r2SCAN gives the complex formed by a native O interstitial and a Zr dopant on a Si site in alpha-quartz SiO2 (charge -1, C1 symmetry, atom: the defect's O, with 1 Si, 1 O and 1 Zr as neighbours) a single-atom (Einstein) wavenumber (stiffest axis, with all other atoms held) of 544 cm-1, a single-atom (Einstein) wavenumber (middle axis, with all other atoms held) of 510 cm-1 and a single-atom (Einstein) wavenumber (softest axis, with all other atoms held) of 302 cm-1. r2SCAN gives the complex formed by H in an interstitial position and a substitutional Se dopant in c-Si (charge +1, C3v symmetry, atom: the defect's H, with 1 Si as neighbours) a single-atom (Einstein) wavenumber (stiffest axis, with all other atoms held) of 1938 cm-1, a single-atom (Einstein) wavenumber (middle axis, with all other atoms held) of 794 cm-1 and a single-atom (Einstein) wavenumber (softest axis, with all other atoms held) of 785 cm-1. r2SCAN gives Cl on C's site in 4H-SiC (P63mc) (4H polytype, charge -1, Cs symmetry, atom: the defect's Cl, with 4 Si as neighbours) a single-atom (Einstein) wavenumber (stiffest axis, with all other atoms held) of 303 cm-1, a single-atom (Einstein) wavenumber (middle axis, with all other atoms held) of 294 cm-1 and a single-atom (Einstein) wavenumber (softest axis, with all other atoms held) of 235 cm-1. r2SCAN predicts that C in an interstitial position in monoclinic HfO2 (charge +4, C1 symmetry, atom: the defect's C, with 4 O and 4 Hf as neighbours) (remark: the structure may be metastable in r2SCAN) has a single-atom (Einstein) wavenumber (stiffest axis, with all other atoms held) of 1000 cm-1, a single-atom (Einstein) wavenumber (middle axis, with all other atoms held) of 928 cm-1 and a single-atom (Einstein) wavenumber (softest axis, with all other atoms held) of 885 cm-1.